DFT results

Crystal & Space group & System & Method & Result \\
\hline
rhombohedral As$_2$Te$_3$ & - & -4.5% uniaxial strain along [0001] & r2SCAN+D3(BJ) & lowest optical phonon at the zone centre (negative if imaginary) -49.41 cm⁻¹ \\
GaAlSb$_2$ & P2/m, monoclinic & - & GGA-PBEsol & lowest optical phonon at the zone centre (negative if imaginary) 35.89 cm⁻¹; mean lattice thermal conductivity at 300 K 14.78 W/(m K); mean lattice thermal conductivity at 300 K with a single isotope of each element 14.96 W/(m K) \\
Sc$_5$CuS$_8$ & F-43m, cubic & - & r²SCAN & lowest optical phonon at the zone centre (negative if imaginary) 97.52 cm⁻¹; mean lattice thermal conductivity at 300 K 4.167 W/(m K); mean lattice thermal conductivity at 300 K with a single isotope of each element 4.174 W/(m K) \\
Ga$_3$AlP$_3$Sb & Amm2, orthorhombic & - & PET-OMAD-S (machine-learned potential) & lowest optical phonon at the zone centre (negative if imaginary) 52.04 cm⁻¹; mean lattice thermal conductivity at 300 K 19.60 W/(m K); mean lattice thermal conductivity at 300 K with a single isotope of each element 20.14 W/(m K) \\